Relaxed structures from a DFT study of Te on P's site next to a vacancy of P in GaP (F-43m)

They can include metastable forms, forms that only their symmetry keeps from distorting, and reference structures, such as a clean host or a free molecule. Many lattices were held, and may come from another functional. Learned potentials proposed many of the starting structures, and made any amorphous part.

A supercell with the defect (108 Ga, 106 P and 1 Te atoms, charge +1, net moment 1 μB), relaxed in HSE06:
215
Lattice="0 0 16.3558 0 16.3559 0 -16.3559 0 0" pbc="T T T"
Ga -2.727 2.723 0.003
Ga -0.006 5.436 0.011
Ga -10.904 5.451 0
Ga -13.631 8.172 0.001
P -4.093 6.819 1.348
P -14.984 12.245 1.343
P -1.403 15.007 1.335
P -15.019 1.386 1.352
P -9.545 1.363 1.364
P -4.092 1.362 1.369
P -12.27 4.087 1.364
P -6.822 4.09 1.356
P -1.365 4.067 1.384
P -14.994 6.805 1.363
P -9.543 6.815 1.361
P -12.267 9.538 1.362
P -6.817 9.544 1.355
P -1.359 9.528 1.352
P -9.54 12.27 1.358
P -4.092 12.266 1.359
P -12.267 14.985 1.362
P -6.815 14.997 1.362
Ga -13.556 0.114 2.65
Ga -0.112 13.534 2.602
Ga -8.179 0.005 2.725
Ga -2.717 0.028 2.743
Ga -10.896 2.739 2.729
Ga -5.459 2.735 2.721
Ga -13.634 5.444 2.73
Ga -8.182 5.452 2.723
Ga -2.73 5.461 2.712
Ga -10.906 8.171 2.727
Ga -5.466 8.167 2.713
Ga -0.002 8.163 2.723
Ga -13.63 10.888 2.731
Ga -8.18 10.9 2.72
Ga -2.762 10.853 2.699
Ga -10.891 13.633 2.729
Ga -5.466 13.619 2.715
Ga -0.017 2.703 2.781
P -12.258 1.384 4.115
P -6.817 1.367 4.084
P -15.005 4.088 4.1
P -9.539 4.092 4.093
P -4.119 4.13 4.068
P -12.268 6.804 4.09
P -6.828 6.819 4.084
P -1.365 6.81 4.087
P -14.986 9.52 4.084
P -9.537 9.535 4.085
P -4.103 9.518 4.088
P -12.243 12.244 4.08
P -1.353 12.196 4.078
P -6.818 12.265 4.091
P -9.537 14.995 4.091
P -4.095 15.018 4.097
P -1.393 1.345 4.171
Te -15.18 15.08 4.284
Ga -2.905 13.419 5.274
Ga -2.772 2.781 5.422
Ga -5.473 10.877 5.439
Ga -5.469 0.025 5.476
Ga -13.693 2.696 5.467
Ga -8.18 2.726 5.455
Ga -10.92 5.433 5.459
Ga -5.47 5.468 5.453
Ga -0.011 5.451 5.465
Ga -13.621 8.165 5.459
Ga -8.188 8.169 5.452
Ga -2.729 8.162 5.452
Ga -16.325 10.856 5.474
Ga -10.887 10.885 5.461
Ga -8.18 13.629 5.456
Ga -10.899 16.346 5.46
Ga -13.516 13.502 5.579
Ga -0.62 0.078 6.101
P -9.544 1.362 6.817
P -4.104 1.408 6.798
P -12.294 4.062 6.817
P -6.822 4.096 6.813
P -1.37 4.089 6.822
P -14.99 6.81 6.818
P -9.549 6.804 6.816
P -4.094 6.814 6.818
P -12.257 9.529 6.818
P -6.822 9.533 6.822
P -1.36 9.519 6.817
P -4.096 12.235 6.848
P -9.539 12.269 6.82
P -6.819 14.996 6.814
P -15.069 1.344 6.866
P -14.987 12.214 6.851
P -12.252 15.002 6.855
Ga -2.547 0.082 7.985
Ga -0.046 13.663 8.086
Ga -13.66 0.004 8.203
Ga -8.179 0.005 8.182
Ga -10.912 2.721 8.182
Ga -5.463 2.745 8.185
Ga -16.329 2.784 8.23
Ga -13.617 5.461 8.184
Ga -8.183 5.451 8.181
Ga -2.726 5.455 8.18
Ga -16.348 8.163 8.189
Ga -10.889 8.178 8.184
Ga -5.451 8.173 8.183
Ga -13.614 10.865 8.211
Ga -8.166 10.917 8.182
Ga -2.696 10.877 8.199
Ga -10.886 13.63 8.203
Ga -5.432 13.67 8.179
P -3.949 15.037 9.403
P -12.272 1.36 9.546
P -6.806 1.363 9.534
P -1.342 1.391 9.545
P -9.541 4.081 9.541
P -4.092 4.097 9.543
P -12.253 6.819 9.546
P -6.818 6.814 9.543
P -1.366 6.814 9.548
P -4.088 9.537 9.544
P -9.53 9.551 9.542
P -12.264 12.264 9.547
P -6.789 12.286 9.532
P -1.342 12.274 9.514
P -15.025 14.976 9.52
P -14.971 4.13 9.575
P -14.99 9.521 9.557
P -9.529 14.997 9.553
Ga -5.375 0.002 10.826
Ga -16.352 0.002 10.897
Ga -10.906 0 10.907
Ga -13.623 2.731 10.912
Ga -8.174 2.721 10.905
Ga -2.731 2.734 10.903
Ga -10.897 5.449 10.907
Ga -5.454 5.455 10.908
Ga 0 5.469 10.923
Ga -13.62 8.17 10.917
Ga -8.174 8.182 10.905
Ga -2.725 8.176 10.91
Ga -16.35 10.904 10.898
Ga -10.895 10.907 10.909
Ga -5.444 10.912 10.901
Ga -13.644 13.626 10.893
Ga -8.159 13.636 10.903
Ga -2.706 13.644 10.861
P -4.074 12.288 12.238
P -6.767 15.008 12.218
P -14.991 1.362 12.263
P -9.538 1.361 12.266
P -4.081 1.362 12.255
P -12.26 4.09 12.274
P -6.815 4.087 12.267
P -1.362 4.091 12.267
P -14.988 6.821 12.281
P -9.537 6.817 12.267
P -4.089 6.815 12.271
P -12.259 9.543 12.27
P -6.81 9.549 12.262
P -1.36 9.542 12.265
P -14.994 12.265 12.265
P -9.529 12.274 12.263
P -12.273 14.989 12.26
P -1.361 14.995 12.255
Ga -13.627 0.002 13.622
Ga -8.15 -0.001 13.602
Ga -2.722 -0.001 13.618
Ga -10.899 2.725 13.633
Ga -5.451 2.72 13.622
Ga 0 2.724 13.624
Ga -2.728 5.448 13.632
Ga -13.627 5.453 13.633
Ga -8.177 5.452 13.629
Ga -10.9 8.177 13.631
Ga -5.453 8.182 13.626
Ga -0.003 8.177 13.634
Ga -13.627 10.904 13.627
Ga -8.175 10.906 13.627
Ga -2.725 10.914 13.61
Ga -10.901 13.632 13.621
Ga -5.447 13.635 13.604
Ga -0.004 13.63 13.618
P -12.269 1.361 14.994
P -6.813 1.361 14.99
P -1.366 1.363 14.989
P -14.998 4.091 14.987
P -9.541 4.09 14.993
P -4.089 4.081 14.991
P -12.265 6.815 14.995
P -6.815 6.817 14.989
P -1.361 6.806 14.997
P -14.989 9.536 14.989
P -9.539 9.544 14.991
P -4.087 9.553 14.98
P -12.263 12.269 14.991
P -6.808 12.275 14.979
P -1.366 12.27 14.986
P -14.995 14.993 14.983
P -9.526 14.996 14.976
P -4.099 14.999 14.975
Ga -10.893 0.002 16.343
Ga -13.633 2.739 16.344
Ga -5.456 5.448 16.347
Ga -2.733 8.177 16.338
Ga -5.457 10.904 16.343
Ga -0.006 10.891 16.334
Ga -13.634 13.634 16.34
Ga -8.173 13.63 16.347
Ga -2.75 13.63 16.326
Ga 0 16.353 16.339
Ga -5.45 0.002 16.352
Ga -8.181 2.725 16.35
Ga -8.18 8.176 16.351
Ga -10.904 10.902 16.353
